HSE06 hybrid DFT run on Ta_Mo-V_Se defect pair in a free-standing 2H-MoSe2 monolayer (remark: the defect holds the carrier little better than the perfect sheet does; such values missed their lab check) finished: transition level above valence band (-1/-2) = 2.34 eV, transition level below conduction band (-1/-2) = -0.37 eV, transition level relative to the vacuum level (-1/-2) = -3.38 eV
harmonic transition-state theory on rev-vdW-DF2 run on the reaction CH3CC* → CH2CC* + H* on Mo(321) (remark: this method missed its lab check on barriers) finished: log10 of the forward rate constant in s⁻¹ (200 °C) = 9.1, log10 of the forward rate constant in s⁻¹ (300 °C) = 9.8, log10 of the forward rate constant in s⁻¹ (400 °C) = 10.2, log10 of the backward rate constant in s⁻¹ (300 °C, per site at unit coverages) = 6.8
PBEsol ΔSCF on r²SCAN+rVV10 geometries run on Rh(111) (clean surface), O atom (bonded to C, and to Rh of the surface; accepting an H bond from O) of intact adsorbed hexafluoroacetylacetone (enol), adsorption density 1.01 nm⁻² (remark: not checked against measurements) finished: core-level O 1s binding-energy shift (relative to O bonded to C in gaseous Hhfac, after adding the adsorbate-free surface's work function) = -3.08 eV
r²SCAN+rVV10 run on Si(110):H (one H per top Si atom) after 4.8 nm⁻² of the H is displaced by Br, lateral cell area of 1.25 nm² finished: mean Bader charge before the modification (surface Si bonded to 1 Br of the added atoms) = 0.67 e, mean Bader charge after the modification (surface Si bonded to 1 Br of the added atoms) = 0.46 e, mean length of the intact back bonds to Si before the modification (surface Si bonded to 1 Br of the added atoms) = 2.346 Å, mean length of the intact back bonds to Si after the modification (surface Si bonded to 1 Br of the added atoms) = 2.337 Å
r2SCAN meta-GGA run on amorphous InGaZnO4, O atom (bonded to 2 In and 1 Ga; 3.17 Å from the defect) at an O vacancy holding one H (charge -1; as H on metal; the missing O was bonded to 2 In and 1 Ga; nearest metals In at 1.9 Å, In at 2.5 Å, Ga at 3.1 Å, Ga at 3.7 Å and Ga at 3.8 Å) (remark: not checked against measurements; a learned potential made the glass; it may ionize in a larger cell; metals trap two of the electrons, and in HSE06 such forms are almost never as stable as charge +1; without the cell's charged background, about 0.2 eV higher per unit of positive charge; with the core hole its sign may differ) finished: initial-state O 1s binding-energy shift (relative to its element's mean in the defect-free film) = -0.36 eV, initial-state O 1s binding-energy shift (relative to the same atom without the defect) = -0.06 eV
HSE06 on r²SCAN geometries run on In2O3 in the amorphous state, O atom (neighbours In at 2.05 Å (which has 4 O), In at 2.14 Å (4 O), In at 2.24 Å (6 O), In at 2.51 Å (6 O); 1.92 Å from the defect) at an O vacancy holding one H (charge -1; as H on metal; the missing O was bonded to 3 In; nearest metals In at 1.8 Å, In at 1.9 Å, In at 2.2 Å, In at 3.5 Å and In at 3.5 Å) (remark: such values missed their lab check; a learned potential made the glass; it may ionize in a larger cell; metals trap two of the electrons, and in HSE06 such forms are almost never as stable as charge +1) finished: quadrupole coupling C_Q of ¹⁷O = 4.01 MHz, field-gradient asymmetry η = 0.39
HSE06 hybrid DFT run on hafnium oxide (Pca21), Hf-site Si (Si_Hf), charge -1, spin 1/2, about C1 symmetry, nucleus: O with 1 Si at 1.71 Å and 2 Hf at 2.11 to 2.23 Å, 1.71 Å from the atom with the most spin (remark: the electron may be partly the host's own) finished: principal ¹⁷O hyperfine value (smallest in size) = -44.7 MHz, principal ¹⁷O hyperfine value (middle in size) = -45.6 MHz, principal ¹⁷O hyperfine value (largest in size) = -68.3 MHz, core-polarization part of the isotropic ¹⁷O hyperfine coupling = 5.09 MHz
DFT-LDA run on wurtzite AlN with Sb on 33.3% of the cation sites, stress-free, one quasi-random Al32Sb16N48 cell (remark: the gap is narrow, which makes responses unsure) finished: longitudinal sound speed along c at open circuit = 7.32 km/s
PBE0-D3(BJ) on r²SCAN+rVV10 geometries run on non-crystalline SiO2 with 1 mol of OH per 6 mol of Si (simulation cell Si36O75H6), one Ar atom, at the bottleneck of one cell, in a ring of 10 Si and 10 O atoms, centered 0.64 Å from the nearest atom of the unperturbed glass, shortest contact Ar–H 2.32 Å (remark: not checked against measurements; the glass is a bond-switching model) finished: barrier to permeation (highest point of the easiest path through the glass, relative to the free gas) = 1.94 eV, barrier to diffusion (highest point of the easiest path through the glass, relative to the lowest site) = 2.17 eV
ωB97M-V//ωB97X-D3(BJ) run on gaseous NCO⁻, anion of: the neutral radical of the isocyanato ligand finished: ground-state spin multiplicity = 1
HISS run on 4H-silicon carbide, N interstitial defect (N_i), overall spin moment 1 μB when the defect charge is +2, 0 μB when it is +1 (remark: such values missed their lab check) finished: relaxation energy (charge +2, from the geometry of charge +1) = 0.58 eV, Huang Rhys factor (charge +2, from the geometry of charge +1) = 7.8, effective phonon energy (charge +2, along the +2/+1 configuration coordinate) = 69 meV, relaxation energy (charge +1, from the geometry of charge +2) = 0.64 eV, Huang Rhys factor (charge +1, from the geometry of charge +2) = 8.0, effective phonon energy (charge +1, along the +2/+1 configuration coordinate) = 76 meV
HSE06-D3(BJ)//r²SCAN+rVV10 run on a-Al2O3 with a surface OH coverage of 7.2 per nm², reaction [C8H17S]* + Mo(CO)6 → [C8H17S]Mo(CO)5* + CO at a full inhibitor layer of 1-octanethiol (bound by OctSH + OH* → C8H17S* + H2O; 4.5 per nm²), lateral cell area: 1.11 nm² (remark: not checked against measurements; a higher saddle may lie on the way; an unconfirmed saddle; one patch of a glass that a learned potential made; the slab has a lower form) finished: transition-state energy (relative to the separated reactants) = 2.15 eV, activation barrier (from the adsorbed state) = 2.59 eV